Computed values

Within DFT-HSE06, a neutral vacancy on the P sublattice (site 4 of 6) in InGa3Al2P6 (P3m1) (36-atom cell) is found to have a computed electronic gap between occupied and empty levels of 0.000 eV, a total spin moment m_s of the cell of 1 Bohr magnetons and a largest on-site spin moment of 0.125 Bohr magnetons. Na5MnO4 (Pmn21) was studied in HSE03, where its computed electronic gap between occupied and empty levels equals 2.510 eV and its largest on-site spin moment equals 3.622 Bohr magnetons. Substitutional Ga on the Sn site in Sn4GeC3 (P-43m) (25% Ga) was studied in DFT-PBE, where its computed electronic gap between occupied and empty levels equals 0.000 eV. Substitutional Ta on the W site (next to 6 Te) in WSeTe (P-6m2) (25% Ta) was studied in DFT-HSE06 (remark: doubtful: the moment doesn't fit the electron count, so bands are partly filled on this k-mesh), where its computed electronic gap between occupied and empty levels equals 0.000 eV, its total spin moment m_s of the cell equals 0.680 Bohr magnetons and its largest on-site spin moment equals 0.201 Bohr magnetons.